Calculated properties

Calculations on a kink in the A step (close-packed, with a square microfacet) on the (111) surface of Al in Fm-3m (unreconstructed, from the vicinal (659) surface with kinks 9.9 Å apart and terraces 9.4 Å wide) with DFT-PBEsol (remark: the same calculation in r2SCAN+rVV10 missed its lab check; not converged with the slab's thickness or the k-mesh) yield a kink formation energy of 73 meV, a mean distance between thermal kinks (estimated at 25 °C for independent kinks) of 2.7 nm, a mean distance between thermal kinks (estimated at 200 °C for independent kinks) of 1.1 nm and a mean distance between thermal kinks (estimated at 400 °C for independent kinks) of 0.78 nm.

Calculations on a kink in the B step (close-packed, with a triangular microfacet) on the (111) surface of Ir in Fm-3m (unreconstructed, from the vicinal (17 19 9) surface with kinks 12.2 Å apart and terraces 7.8 Å wide) with RPBE on rescaled PBEsol geometries (remark: the same calculation in r2SCAN+rVV10 missed its lab check; not converged with the slab's thickness or the k-mesh) yield a kink formation energy of 308 meV, a mean distance between thermal kinks (estimated at 25 °C for independent kinks) of 22000 nm, a mean distance between thermal kinks (estimated at 200 °C for independent kinks) of 260 nm and a mean distance between thermal kinks (estimated at 400 °C for independent kinks) of 28 nm.